{"compound": "O interstitial near the amorphous HfO₂/amorphous In₂O₃ interface", "system": "d = 5.0 Å from interface 2 into a-In₂O₃, first shell: 2 In / 1 O (charge +2), 3 In (charge -2)", "method": "TASK", "remark": "one site in one model; the glass itself may hold the carrier; includes a wider rearrangement of the stack; the defect moves or rebonds away from this site; not converged with the cell's size; its depth differs with its charge; the same calculation in HSE06 missed its lab check", "E(+2/0) − E_V, with E_V of amorphous In₂O₃ [eV]": 0.63}